Simulation summary

r2SCAN+rVV10 predicts that Rh substituting for Ni (RhNi) in PtNiCu$_2$ (I4/mmm) (substitution level 1/8) has a density of states within about 0.4 eV of the Fermi level of 1.119 states/eV per atom, a spin polarisation near the Fermi level of -29.50 %, a net spin moment of the cell of 3.843 μB and a largest spin moment on one atom of 0.451 μB.

PET-MAD-S 1.6 (machine-learned potential) predicts that Mg$_3$S$_2$Te (Cm) has a shear modulus (Hill average) of 18.53 GPa, a Young's modulus (Hill average) of 49.36 GPa, a highest zone-centre vibration of the computed cell of 356.8 cm⁻¹, a Poisson's ratio (Hill average) of 0.332, a longitudinal speed of sound in a polycrystal of 5.111 km/s and a transverse speed of sound in a polycrystal of 2.563 km/s.

MACE-MPA-0 (machine-learned potential) gives S substituting for Sb (SSb) in Ga$_4$GeSb$_2$Se (I$\bar{4}$2m) (substitution level 1/10) a substitution energy of -0.71 eV.

HSE06 predicts that layered LiMoO$_2$ (R$\bar{3}$m) has a density of states within about 0.4 eV of the Fermi level of 0.205 states/eV per atom.

r2SCAN gives a neutral Au antisite on the Nb site (AuNb) in TiNbAu (P4/nmm) (supercell of 24 atoms) a density of states within about 0.4 eV of the Fermi level of 0.758 states/eV per atom.

HSEsol gives a neutral La vacancy defect (VLa) in La$_4$Si$_3$ (I$\bar{4}$3d) (supercell of 28 atoms) a density of states within about 0.4 eV of the Fermi level of 0.536 states/eV per atom.

PBEsol+SOC gives the (100) surface of CaMnSb2 (P4/nmm) (6.4 Å film) (remark: not the ground state) a magnetic moment of 0.57 μB per atom.

HISS+SOC gives a (11-20)-oriented TlScGeBr6 surface (P312, no. 149) (10.5 Å film) a calculated smallest direct gap of 3.969 eV.